Calculated properties

Crystal & Symmetry & System & Method & Remark & Result \\
\hline
4H-carborundum & - & Mo$_{\mathrm{Si}}$ center, 4H polytype, charge +1, spin 1/2, on the quasi-cubic site of Si, about Cs symmetry, nucleus: Mo with 4 C at 1.97 to 2.01 Å, part of the defect and with the most spin & DFT-HSE06 & not checked against measurements & molybdenum-95 NQCC -5.31 MHz; asymmetry of the EFG tensor 0.34 \\
monoclinic HfO2 & P21/c & Mg on Hf's site next to Sn on Hf's site, in its lowest form at each charge & DFT-r2SCAN & the pair may not be bound; not checked against measurements & lowest eigenvalue of the elastic dipole tensor in charge state -4, with the Fermi level at the VBM (positive for lattice expansion) 14.1 eV; intermediate principal double-force moment of the defect (elastic dipole, positive = expansive), charge -4, Fermi level at the top of the valence band 18.0 eV; elastic dipole tensor, max. principal value (q = -4, E$_F$ at VBM, > 0 for expansion) 38.0 eV \\
zinc-blende ZnS & F-43m & Cl on S's site next to Na on Zn's site, in its lowest form at each charge & DFT-HSE06 & not checked against measurements & formation energy relative to the unstrained crystal at -1.5% hydrostatic volume strain, defect charge 0 111 meV; formation energy relative to the unstrained crystal at +1.5% hydrostatic volume strain, defect charge 0 -111 meV; E$_f$(ε) − E$_f$(0) for charge state q = 0, biaxial strain ε = -2% in the (001) plane, most favorable orientation 106 meV; E$_f$(ε) − E$_f$(0) for charge state q = 0, biaxial strain ε = +2% in the (001) plane, most favorable orientation -136 meV; change in defect formation energy at -1% strain under uniaxial stress along [110] for charge state 0, most favorable orientation 28 meV; change in defect formation energy at +1% strain under uniaxial stress along [110] for charge state 0, most favorable orientation -35 meV \\
thermal ALD cycle MoO$_2$Br$_2$ → purge → SiH$_3$CH$_3$ → purge for Mo$_5$Si$_3$ on the Si-terminated (110) surface of Mo$_5$Si$_3$ & - & doses: 10 Pa for 2 s then 100 Pa for 10 s, with 5 s purges & a mean-field microkinetic model on rev-vdW-DF2 (worse than guessing on published processes) & this model missed its lab check; some by-products' volatility is assumed; saturation is unsure, as dense layers rebuild the surface; no growth of Mo5Si3, with solid C favoured; that may be false, as this functional puts deposition too far uphill & net GPC (Mo, 100 °C) 0.00 atoms/nm²; net GPC (Si, 100 °C) 0.00 atoms/nm²; net GPC (Mo, 200 °C) 0.00 atoms/nm²; net GPC (Si, 200 °C) 0.0057 atoms/nm² \\
wurtzite aluminium nitride & P6$_3$mc & Hf$_{\mathrm{Al}}$–Zn$_{\mathrm{Al}}$ pair, charge -1, spin 1/2, about Cs symmetry, nucleus: Al with 4 N at 1.87 to 1.91 Å, 3.26 Å from the atom with the most spin & DFT-HSE06 & the isotropic part lacks core polarization & aluminum-27 A-tensor principal value closest to zero 34.4 MHz; intermediate-magnitude principal value of the ²⁷Al hyperfine tensor 34.4 MHz; aluminum-27 A-tensor principal value with the largest magnitude 40.0 MHz \\
In-Ga-Zn oxide (amorphous, 1:2:1 metal atomic ratio) & - & Zn atom (bonded to 5 O at 1.88 to 2.36 Å), non-defective cell, melt-quench realization 7 & HSE06 on r²SCAN geometries & such values missed their lab check; a learned potential made the glass & ⁶⁷Zn NQCC (C_Q) -22.9 MHz \\
Cl at the Σ13 (31$\bar{4}$0)[0001] symmetric tilt grain boundary in hcp Ru & - & areal solute density 1/0.83 nm⁻² & DFT-r2SCAN & only its sign was checked against measurements; the host has moments that may be an artifact & change in Griffith work of interfacial separation per solute atom (Rice-Wang, negative if embrittling), solute kept at the site where cleavage finds it -3.45 eV; change in the Griffith work of interfacial separation due to the solute (solute left at the site where cleavage finds it) -0.67 J/m2 \\
alpha-quartz silicon(IV) oxide & - & N$_{\mathrm{O}}$–Li$_{\mathrm{i}}$ pair, lowest-energy configuration for each charge state & DD-r²SCAN & not checked against measurements & P$_{min}$ (q = 0), lowest principal value of the elastic dipole tensor P$_{ij}$ (P > 0 for expansion) 0.7 eV; intermediate principal elastic dipole component, charge 0 (sign convention: positive = expansive) 1.9 eV; largest principal value of the elastic dipole tensor in charge state 0 (positive for lattice expansion) 5.2 eV \\
bare In0.5Ga0.5As(110) & - & surface Ga atom (bonded to 3 As, and to O of the adsorbate; 0.6 Å below the adsorbate-free surface's top heavy atom) beside intact adsorbed MeOH, coverage 0.69 per nm² & PBEsol ΔSCF on r²SCAN+rVV10 geometries & its lab check passed, but had no case like this; the alloy is an ordered stand-in; its calibration, in a metal, may not carry over & Ga 2p3/2 BE (vs. E$_{vac}$ of the adsorbate-free surface, one-point calibration to experiment) 1121.75 eV \\
FeF3(01-12) at its fivefold site & - & top Fe atom (originally bonded to 5 F) carrying 3 acac (the surface has 3 F fewer), 1.33 nm² cell & r²SCAN+rVV10 & a state may be metastable; crowded by its periodic images & Fe Bader charge 2.02 e; summed ligand Bader charge -1.49 e; outward relaxation of the Fe atom 0.51 angstrom; shortest bond distance from the Fe atom to the surface 1.89 angstrom; remaining surface coordination of the Fe atom, ligands excluded 3 \\
cubic yttrium(III) oxide & - & Al$_{\mathrm{Y}}$–V$_{\mathrm{O}}$ pair, charge +2, on the Y site with 6 O at 2.25 to 2.33 Å, atom: Y with 5 O at 2.15 to 2.30 Å, 2.4 Å from the defect & PBEsol ΔSCF on r²SCAN geometries & such values missed their lab check, which had only other elements & yttrium 3d core-electron binding energy minus its value at the same site in the defect-free lattice 0.78 eV; Y 3d XPS chemical shift vs. the mean of all yttrium sites in the defect-free crystal 0.75 eV \\
Ni (nickel) & Fm$\bar{3}$m & B–vacancy complex, spin-polarized (FM), CN(B–Ni) = 8, incl. vacancy formation energy, B reference: α-rhombohedral B & RPBE & not checked against measurements & energy of solution ΔE$_{sol}$ (ZPE not included) 0.78 eV \\
a-InGaZnO$_4$ at a low density of 5.24 g/cm³ & - & O atom (neighbours Ga at 1.89 Å (which has 4 O), In at 2.06 Å (4 O), In at 2.22 Å (6 O)), pristine structure from quench run 1, 1 eV line broadening, absolute energy scale set by the measured peak of ZnO & LAK with a full core hole on r²SCAN geometries & not checked against measurements; a learned potential made the glass & oxygen K-edge photoabsorption cross section at peak 1 of 2 1.00 Mb; peak absorption cross section at the oxygen K edge (2nd peak out of 2) 0.67 Mb \\
amorphous In-Zn mixed oxide with a molar In-to-Zn ratio of 1:3 & - & H on metal at an O vacancy holding one H (charge -1; with two electrons trapped on metals) & LAK on r²SCAN geometries & such values missed their lab check, which had only other elements; a learned potential made the glass; most sites may ionize in a larger cell; some sites aren't minima in HSE06; some sites include a lasting rearrangement of the glass; most sites are probably less stable than at charge +1 & mean magnitude of the ²H quadrupolar coupling constant C_Q over 27 sites 0.065 MHz; ²H nuclear quadrupole coupling constant C_Q (absolute value, minimum over 27 sites) 0.032 MHz; unsigned quadrupolar coupling C_Q of the ²H nucleus, greatest value among 27 sites 0.095 MHz; 1σ dispersion in the magnitude of C_Q (e²qQ/h) for ²H over 27 sites 0.014 MHz; size of the quadrupole coupling C_Q of ²H, mean over the 7 sites where it's bonded to 1 In and 1 Zn 0.067 MHz; ²H quadrupole coupling constant magnitude C_Q averaged over the 15 sites where the ²H bonds to 2 Zn 0.062 MHz \\
a-HfO$_2$ on a-Al$_2$O$_3$ & - & Hf atom (bonded to 5 O at 1.89 to 2.37 Å; 1.7 Å from the defect's centre; 0.5 Å into the amorphous HfO2 from the interface) at an O vacancy (charge 0; 0.5 Å into the amorphous HfO2 from the interface) in a stack & r²SCAN ΔSCF on HSE06 geometries & atoms' shifts narrowly missed their lab check; one small model of the interface; the frozen core made Hf's shifts 21% too large in test molecules & Hf 4f chemical shift from the average binding energy in the bulk-like region of the amorphous HfO$_2$ in the absence of the defect -0.39 eV \\
a-HfO$_2$ on a-In$_3$GaZn$_2$O$_8$ & - & In atom (bonded to 4 O at 2.06 to 2.35 Å and 1 In at 2.82 Å; 2.0 Å from the defect's centre; 3.8 Å into the amorphous In3GaZn2O8 from the interface) at an O vacancy (charge 0; 4.0 Å into the amorphous In3GaZn2O8 from the interface) in a stack & DFT-HSE06 & one small model of the interface; includes a wider rearrangement of the stack; atoms move off their sites; the defect has rebonded away from its first site & IAO atomic charge of indium in the electronic ground state 0.89 e \\
a free-standing (001) film of 6 cation layers cut from monoclinic (P21/c) HfO2 & - & 2×1 cell, bare, doped with 1 Nb for Hf and 1 N for O per 53 Å² cell, dopants in the middle layers & r²SCAN on r²SCAN+rVV10 geometries & not checked against measurements & E$_{sol}$(Nb), monoclinic NbON consumed, monoclinic HfO$_2$ released 0.550 eV per Nb; absolute value of the change in the vacuum potential jump on dopant incorporation 0.14 eV \\
hydroxylated α-Al$_2$O$_3$(0001) with a bridging OH density of 15.3 nm⁻² & - & band of the umbrella of CH3 bonded to Si (3 modes per cell) at the reacting site before the step O-SiMe3* + TiCl4 → O-TiCl3* + SiMe3Cl (earlier: SiMe3(NMe2) binds at O-H and loses NMe2 as HNMe2), cell covering 1.4 square nanometres & r²SCAN+rVV10 & such values missed their lab check in r2SCAN+rVV10 & ν̃_harm of the band's lowest-wavenumber component 1237 cm⁻¹; harmonic wave number of the uppermost mode in the band 1257 cm⁻¹; harmonic vibrational frequency for an electric field normal to the surface 1255 cm⁻¹; IR frequency in the harmonic approximation, with the E-field along the surface 1242 cm⁻¹ \\
Mg substituted at the Ti position in non-crystalline Ti$_{35}$Al$_{15}$N$_{50}$ & - & site-averaged & DFT-r2SCAN & a learned potential made the glass & Bader charge of Mg 1.70 e; Bader region volume of the Mg atom 5.0 Å^3; local moment on the Mg atom 0 Bohr magnetons; d$_{NN}$ of Mg 2.05 angstrom \\
clean GaN(0001)-2×2 with Ga adatoms & - & neutral Y atom on Ga's site, 1.05 nm² cell & r²SCAN+rVV10 & this method missed its lab check; includes a rearrangement of the surface & segregation energy from the fifth atomic plane to a site in the topmost plane that bears an adatom (negative means favourable) -0.28 eV; threefold-site surface segregation energy relative to the fifth atomic layer (negative if favorable) -1.92 eV; third-atomic-layer segregation energy referenced to the fifth atomic layer (negative if exothermic) -0.02 eV \\
amorphous Ga-Zn mixed oxide with a molar Ga-to-Zn ratio of 1:1 & - & O atom (neighbours Ga at 1.83 Å (which has 4 O), Ga at 1.86 Å (4 O), Zn at 2.09 Å (3 O); 3.44 Å from the defect) at an O vacancy holding one H (charge 0; as H on metal; the missing O was bonded to 1 Ga and 3 Zn; nearest metals Zn at 1.8 Å, Ga at 1.9 Å, Zn at 1.9 Å, Zn at 2.0 Å and Zn at 3.7 Å) & DFT-r2SCAN & a learned potential made the glass; it may ionize in a larger cell; this form is never the stable one in HSE06 & s-channel spin population in the atom's projector augmented-wave sphere 0.010 electrons; p-orbital spin population in the atom's PAW sphere 0.036 electrons \\
HfB$_2$ (hafnium diboride) & P6/mmm & added Mg atom, kick-out configuration on an B site & DFT-r2SCAN & - & atomic magnetic moment of magnesium 0 Bohr magnetons; V$_{rel}$ 26.1 Å^3; shortest Mg-B interatomic distance 2.05 angstrom; shortest Mg-Hf interatomic distance 2.60 angstrom \\
Ir_Si in IrSi(011) (Si termination, depth 1.5 Å) & - & cell edges b₀ < a₀ < c₀ & rev-vdW-DF2 & a whole plane shifted sideways, so it may depend on the slab's size & vertical position of Ir above the clean surface's outermost atoms -1.52 angstrom; shift of Ir from its lattice site 0.41 angstrom; shortest d(Ir–Si) 2.40 angstrom; distance d(Ir–Ir) to the nearest Ir 2.54 angstrom; Bader charge on Ir -0.32 e; maximal displacement magnitude among host atoms 0.58 angstrom \\
In-Ga-Zn oxide (amorphous, 1:1:4 metal atomic ratio) & - & Zn atom (bonded to 5 O; 3.86 Å from the defect) at an O vacancy holding one H (charge +1; as H on metal; the missing O was bonded to 2 In and 2 Zn; nearest metals In at 1.9 Å, Zn at 2.0 Å, Zn at 2.2 Å, In at 3.0 Å and Ga at 3.0 Å) & DFT-r2SCAN & not checked against measurements; a learned potential made the glass; without the cell's charged background, about 0.2 eV higher per unit of positive charge; with the core hole its sign may differ & Zn 1s XPS binding energy shift (initial-state approximation) referenced to the mean of all Zn sites in the defect-free film -0.22 eV; change in the atom's initial-state Zn 1s binding energy on introducing the defect 0.36 eV \\
the gas-phase reaction MoCl5 + SiH3OH → Mo(OSiH3)Cl4 + HCl & - & second reactant: a molecular model of a lone silanol, in its smallest model; surface modeled: silica & ωB97M-V//ωB97X-D3(BJ) & not checked against measurements & H(products) − H(reactants) at 298 K -44.4 kJ/mol; reaction Gibbs free energy (T = 100 °C, p = 1 bar) -36.6 kJ/mol; reaction Gibbs free energy (T = 200 °C, p = 1 bar) -34.2 kJ/mol; reaction Gibbs free energy (T = 300 °C, p = 1 bar) -31.8 kJ/mol; reaction Gibbs free energy (T = 400 °C, p = 1 bar) -29.4 kJ/mol \\
amorphous In-Ga mixed oxide with a molar In-to-Ga ratio of 1:2 & - & O atom (bonded to 3 Ga; 2.92 Å from the defect) at an O vacancy (charge +2; the missing O was bonded to 1 In and 2 Ga; nearest metals Ga at 2.4 Å, In at 2.5 Å, Ga at 2.5 Å, In at 3.1 Å and Ga at 3.6 Å) & LAK on r²SCAN geometries & such values missed their lab check; a learned potential made the glass; includes a lasting rearrangement of the glass & ¹⁷O quadrupolar coupling constant C_Q 4.24 MHz \\
amorphous In-Ga mixed oxide with a molar In-to-Ga ratio of 1:5 & - & Ga atom (neighbours O at 1.79, 1.88, 1.89 and 2.00 Å; nearest metal Ga at 3.01 Å), non-defective cell, melt-quench realization 4 & LAK ΔSCF on r²SCAN geometries & not checked against measurements; a learned potential made the glass & XPS chemical shift ΔE$_b$ of the Ga 2p level relative to its mean in the defect-free film 0.03 eV \\
unpassivated (010) face of β-Ga$_2$O$_3$ & - & ordered monolayer of the alcohol C4H10O (R-OH → RO* + H*, R = butyl, H* on a surface anion), packing density 4.37 molecules/nm², 3 per supercell & rev-vdW-DF2 & includes a rearrangement of the surface & total number of gauche linkages in the tails 0 per cell; mean number of adsorbate–substrate bonds 1.67 per molecule; average O(molecule)–Ga(surface) bond distance 1.98 angstrom \\
vapor-phase ligand metathesis of SiH$_2$I$_2$ with SiCl$_4$ giving SiHClI$_2$ and SiHCl$_3$ & - & - & PBE0-D3(BJ)//ωB97X-D3(BJ) & not checked against measurements & ΔH‡ (298 K, singlet path, vs. separated reactants) 157.9 kJ/mol \\
amorphous Ga-Zn mixed oxide with a molar Ga-to-Zn ratio of 5:1 & - & O atom (bonded to 2 Ga and 1 Zn; 3.07 Å from the defect) at an O vacancy (charge 0; the missing O was bonded to 3 Ga; nearest metals Ga at 1.5 Å, Ga at 1.8 Å, Ga at 2.4 Å, Zn at 3.2 Å and Ga at 3.5 Å) & DFT-r2SCAN & not checked against measurements; a learned potential made the glass; with the core hole its sign may differ & O 1s XPS binding energy shift (initial-state approximation) referenced to the mean of all O sites in the defect-free film -0.24 eV; change in the atom's initial-state O 1s binding energy on introducing the defect -0.21 eV \\
the reaction Ir(C2H4)2(Cp)* → Ir(cyclo[CCHCHCHCH])(C2H4)2* + H* on Ir(211) precovered with 7.7 NH per nm² & - & 1.82 nm² cell & optB88-vdW//rev-vdW-DF2 & the same calculation in rev-vdW-DF2 missed its lab check on clean surfaces' barriers; an adsorbate's ring lies on the surface, and has nearly left its metal & transition-state energy relative to the adsorbed reactant 0.39 eV \\
amorphous In-Ga-Zn oxide (In:Ga:Zn = 2:3:1) & - & Ga atom (bonded to 4 O; to 5 O without the defect; 3.00 Å from the defect) at interstitial H (charge -1; as H on metal; nearest metals Ga at 1.7 Å, In at 1.9 Å, Ga at 2.8 Å, Ga at 3.0 Å and Ga at 3.0 Å) & HSE06 on r²SCAN geometries & such values missed their lab check; a learned potential made the glass; usually not the lowest form at this charge & ⁷¹Ga QCC (C_Q) 32.3 MHz \\